[r²SCAN] (001) Co1 Si1 V1 surface [Pnma, orthorhombic], top layer V, then Si: out-of-plane displacement of outer vanadium atoms (positive away from the slab centre) = -0.14 angstrom
[r²SCAN] Ga1 N1, nitrogen-site oxygen paired with interstitial nitrogen (remark: O_N–N_i(-2) has rearranged away from the named sites): metastable charge-state transition level (−1/−2) referenced to the VBM = 1.54 eV
[r²SCAN+rVV10 with HSE06 band edges] Al1 As3 In2 [I-4m2, tetragonal], indium-site chromium: full width at half maximum of the emission band at 300 K for hole capture at charge -1 = 0.21 eV
[r²SCAN] CuB0.125Ga0.875S2 [I-42d, tetragonal], chemically disordered alloy: cell volume per atom = 18 Å^3/atom